formula	symmetry	system	functional	result
ilmenite-type CdSnO3	-	-	r2SCAN+rVV10	ΔEf -1.71 eV/atom
LaPr3	I4/mmm	-	r²SCAN	mean atomic volume 36.9 A^3/atom
Nb5N6	P63/mcm	-	revTPSS	ΔEf -1.17 eV/atom
Y3Ti5N8	R-3m	-	r²SCAN	G 163 GPa; modulus of elasticity 398 GPa
Lu8Y7TiO18(O2)7	P1	-	r²SCAN	mean atomic volume 12.3 A^3/atom
SrTi2Nb2O6	P4/mmm	neutral O vacancy, O-rich	r2SCAN+U	defect formation enthalpy ΔHf 5.72 eV
MnP-type PdSi(111) surface	Pnma	-	r²SCAN	work function Φ 4.79 eV
Sb3AsS6	Pmc21	-	r2SCAN+rVV10	ΔEf -0.26 eV/atom